DFT results

DFT (PBEsol) run on rock-salt hafnium(IV) carbide finished: square-wire resistivity ρ (w = 8 nm, T = 300 K) = 37.7 μΩ cm
r²SCAN+rVV10 run on As2OS2(10-1) surface (P-1) finished: VBM depth below vacuum = 5.80 eV
Boltzmann equation in r²SCAN+rVV10, with P's mass set to 74.9 run on MgSnP2 (I-42d), temperature: 300, grain: 20, mass of: P, mass: 74.9 finished: Tr(κph)/3 at T = 300 K from the phonon Boltzmann equation at the r2SCAN level, with one atomic species assigned a different mass = 17.22 W/mK, phonon thermal conductivity κph in the highest-κ direction at 300 K, from the Boltzmann equation with r2SCAN and a modified mass for one element = 18.20 W/mK, minimum over directions of the lattice thermal conductivity κl at 300 K from r2SCAN Boltzmann transport with mass substitution on one element = 16.73 W/mK, κL,max/κL,min at 300 K (r²SCAN, BTE, mass of one element modified) = 1.09, direction-averaged κL at 300 K without isotope scattering (r2SCAN phonon BTE, modified atomic mass for one element) = 17.61 W/mK, mean fractional linewidth ⟨Γ/ω⟩ at T = 300 K from the phonon BTE (r2SCAN, one element assigned a different mass) = 0.58 %
PBEsol+DMFT at 600 K with a fixed double counting, paramagnetic, with an assumed rate for phonons run on L12 FeNi3 (Pm-3m), double counting: fixed, bands: pbesol, kelvin: 600 (remark: sensitive to the assumed scattering) finished: S(600 K) from paramagnetic DMFT = 33 μV K⁻¹